First-principles data

Q: What does DFT-HSE06 give for the (10-10) surface of LaPd2Ga (P63/mmc) (11.4 Å film)?
A: The E_vac − EF is 3.3 eV.

Q: What does DFT-PBEsol give for a (110)-oriented surface of NiSbAs (Pmn2_1) (film 8.9 angstroms in thickness)?
A: The E_vac − EF is 4.6 eV.